First-principles data

SCAN predicts that Ta4NbVC2N4 (P3m1) (remark: doubtful: it includes the strain energy of another functional's geometry) has an energy of mixing from Ta2NbCN2 and Ta2VCN2 in the P3m1 structure of 4.821 meV/atom.